compound, case, theory, remark, result
a Si dangling bond (backed by three O) with Sb in place of the Si near the interface of SiO2 on Si(001), 3.1 Å into the amorphous SiO2 from interface 1, HSE06, one site in one model, "net spin moment (charge state 0) 0.00 μB; length of the Sb atom's shortest bond, to O (charge state 0) 1.924 Å; intrinsic atomic orbital (IAO) charge of the Sb atom (charge state 0) 1.58 e"
interstitial O near the interface of amorphous SiO2 on amorphous InGaZnO4, "1.1 Å into the amorphous InGaZnO4 from interface 2, bonded to 3 In at charge +2, bonded to 1 Ga + 2 Zn at charge -2", HSE06, one site in one model, "net spin moment (charge state -2) 0.00 μB; length of the O atom's shortest bond, to Ga (charge state -2) 1.778 Å; intrinsic atomic orbital (IAO) charge of the O atom (charge state -2) -1.18 e"
V_Si near the interface of SiO2 on the polar faces of 4H-SiC, "SiC side of interface 2 between C-face 4H-SiC(000-1) and SiO2, depth 1.3 Å, site with bonds to 4 C", HSE06, one site in one model; the defect moves or rebonds away from this site, "net spin moment (charge state -2) 0.00 μB; shortest distance across the vacancy, C-C (charge state -2) 1.59 Å"
V_O with 2 added F near the a-Al2O3/a-InGaZnO4 interface, 1.4 Å from interface 2 on the amorphous Al2O3 side, HSE06, one site in one model, net spin moment (charge state 0) 0.00 μB